Calculated properties

[HSE06-D3(BJ)//r2SCAN+rVV10 with a ωB97M-V cluster correction] Si(111) with a single hydrogen atom chemisorbed on each first-layer silicon atom, etch step (*Si)GeH2F + H2O(g) → *SiH + GeH2F(OH)(g) (H2O breaking the last Ge-Si back bond), 1.15 nm² surface cell (remark: r2SCAN+rVV10 missed its lab check on barriers): activation barrier (from the adsorbed state) = 1.84 eV, transition-state energy (relative to the separated reactants) = 1.57 eV, reverse barrier (from the adsorbed products) = 1.64 eV
[r2SCAN+rVV10] otherwise bare amorphous InGaZnO4 slab carrying 0.9 adsorbed HF per nm², 1.16 nm² surface cell (remark: one patch of a glass that a learned potential made): mean Bader charge before the modification (surface Zn bonded to 1 F of the added atoms) = 1.28 e, mean Bader charge after the modification (surface Zn bonded to 1 F of the added atoms) = 1.34 e, mean length of the intact back bonds to O before the modification (surface Zn bonded to 1 F of the added atoms) = 1.905 Å, mean length of the intact back bonds to O after the modification (surface Zn bonded to 1 F of the added atoms) = 1.962 Å
[RPBE//rev-vdW-DF2] cyclo[C(C(C)(CH3))CCC(CH)CHCH]/Ru(0001) adsorption system (remark: the same calculation in rev-vdW-DF2 missed its lab check): formation energy (against CH4(g) and H2(g)) = 13.22 eV
[transition-state theory on optB88-vdW//r2SCAN+rVV10] amorphous SiO2 with 4.1 OH per nm², (2,4-dimethylpentadienyl)(ethylcyclopentadienyl)ruthenium adsorbed on a full inhibitor layer of (dimethylamino)trimethylsilane (bound by SiMe3(NMe2) + H* → SiC3H9* + C2H7N; 2.8 per nm²), less one molecule per cell,, 1.45 nm² cell, gas at 10 Pa (remark: not checked against measurements; one patch of a glass that a learned potential made; the slab has a lower form; with estimated vibrations): log10 of the equilibrium fractional coverage by the intact molecule, ignoring reactions (250 °C) = -5.8
[rev-vdW-DF2] MoO(acac) on Mo(321), acac: acetylacetonate: net Bader charge on the adsorbate = -2.20 e, work function change on adsorption (one adsorbate per 1.11 nm²) = -0.58 eV, highest harmonic wavenumber of the adsorbate = 3019 cm-1
[HSE06-D3//r2SCAN+rVV10] HF adsorbed on amorphous HfO2 with 6.7 OH per nm², coverage 0.84 per nm², reacted: split into F (on Hf) and H (on O), 1 F-H bond opened (remark: not checked against measurements; one small patch, and a learned potential made the glass; other products may be lower): reactive adsorption energy from the gas (negative if exothermic) = -1.40 eV
[r2SCAN meta-GGA] 4H-silicon carbide (space group P6_3mc), vanadium dopant on a silicon site, k configuration on the Si sublattice, M(q = +1) = 0 μ_B, M(q = 0) = 1 μ_B (remark: such barriers missed their lab check, and real ones can be far lower): classical capture barrier from the configuration-coordinate curves (electron capture at charge +1) = 1.43 eV, Marcus capture barrier (electron capture at charge +1) = 1.34 eV, classical capture barrier from the configuration-coordinate curves (hole capture at charge 0) = 0.37 eV, Marcus capture barrier (hole capture at charge 0) = 0.35 eV
[HSE06 + transition-state theory with r2SCAN prefactors] oxygen vacancy in amorphous In–Ga–Zn–O (In:Ga:Zn = 2:1:2), mean over samples (remark: a learned potential made the glass; not checked against measurements): log10 of the defect's diffusivity in cm²/s (charge +2, at 100 °C) = -20.6, log10 of the defect's diffusivity in cm²/s (charge +2, at 200 °C) = -16.6, log10 of the defect's diffusivity in cm²/s (charge +2, at 300 °C) = -14.0, log10 of the defect's diffusivity in cm²/s (charge +2, at 400 °C) = -12.2
[harmonic transition-state theory on RPBE//rev-vdW-DF2] the reaction AlH(CH3)2Cl* → AlH(CH3)Cl* + CH3* on Al-terminated θ-CuAl2(001) (remark: an adsorbate has partly split): log10 of the forward rate constant in s⁻¹ (200 °C) = 6.5, log10 of the forward rate constant in s⁻¹ (300 °C) = 7.4, log10 of the forward rate constant in s⁻¹ (400 °C) = 8.0